Calculated properties

amorphous InGaO_x (In/Ga = 2/1), O atom (bonded to 2 In and 2 Ga; 3.70 Å from the defect) at an O vacancy (charge +2; the missing O was bonded to 3 In and 1 Ga; nearest metals Ga at 1.8 Å, In at 2.1 Å, In at 2.1 Å, In at 2.6 Å and Ga at 3.8 Å); r2SCAN meta-GGA (remark: not checked against measurements; a learned potential made the glass; includes a lasting rearrangement of the glass; without the cell's charged background, about 0.2 eV higher per unit of positive charge; with the core hole its sign may differ); initial-state O 1s binding-energy shift (relative to its element's mean in the defect-free film): 0.43 eV; initial-state O 1s binding-energy shift (relative to the same atom without the defect): 0.03 eV
a-In–Ga–Zn–O with cation ratio In:Ga:Zn = 2:3:1, O atom (bonded to 2 Ga and 1 Zn; 2.85 Å from the defect) at an O vacancy holding two H (charge +2; as one H on metal and a hydroxyl; the missing O was bonded to 1 In and 2 Ga; nearest metals Ga at 1.9 Å, In at 1.9 Å, Ga at 3.1 Å, Ga at 3.2 Å and Ga at 3.6 Å); r2SCAN meta-GGA (remark: not checked against measurements; a learned potential made the glass; includes a lasting rearrangement of the glass; without the cell's charged background, about 0.2 eV higher per unit of positive charge; with the core hole its sign may differ); initial-state O 1s binding-energy shift (relative to its element's mean in the defect-free film): 0.37 eV; initial-state O 1s binding-energy shift (relative to the same atom without the defect): 0.07 eV
amorphous InGaO_x (In/Ga = 1/5), O atom (bonded to 2 In and 1 Ga; 3.04 Å from the defect) at an O vacancy (charge 0; the missing O was bonded to 1 In and 2 Ga; nearest metals Ga at 1.5 Å, In at 1.8 Å, Ga at 2.3 Å, Ga at 3.2 Å and Ga at 3.4 Å); r2SCAN meta-GGA (remark: not checked against measurements; a learned potential made the glass; with the core hole its sign may differ); initial-state O 1s binding-energy shift (relative to its element's mean in the defect-free film): -0.24 eV; initial-state O 1s binding-energy shift (relative to the same atom without the defect): -0.20 eV
amorphous GaZnO_x (Ga/Zn = 1/1), O atom (neighbours Ga at 1.81 Å (which has 4 O), Ga at 1.81 Å (4 O), Zn at 2.07 Å (4 O); 3.29 Å from the defect) at an O vacancy (charge +2; the missing O was bonded to 2 Ga and 1 Zn; nearest metals Ga at 1.6 Å, Ga at 2.0 Å, Zn at 2.0 Å, Zn at 3.0 Å and Zn at 3.4 Å); r2SCAN meta-GGA (remark: not checked against measurements; a learned potential made the glass; includes a lasting rearrangement of the glass; without the cell's charged background, about 0.2 eV higher per unit of positive charge; with the core hole its sign may differ); initial-state O 1s binding-energy shift (relative to its element's mean in the defect-free film): -0.48 eV; initial-state O 1s binding-energy shift (relative to the same atom without the defect): -0.65 eV